LAK on r2SCAN geometries predicts that an In atom (neighbours O at 2.05, 2.14, 2.29 and 2.41 Å; nearest metal Ga at 3.03 Å; 2.38 Å from the defect) with the most spin in its sphere at an O vacancy holding one H (charge 0; as H on metal; the missing O was bonded to 2 In, 1 Ga and 1 Zn; nearest metals In at 1.6 Å, Ga at 2.3 Å, Zn at 2.3 Å, In at 2.4 Å and Ga at 3.4 Å) in InGaZnO4 (amorphous, quench rate = 3 K/ps) (remark: a learned potential made the glass; it may ionize in a larger cell; this form is never the stable one in HSE06) has a site-projected s spin magnetisation (PAW sphere) of 0.237 electrons, a p spin population ρ_p inside the atom's PAW sphere of 0.115 electrons and a d contribution to the atomic spin moment inside the PAW sphere of -0.011 electrons.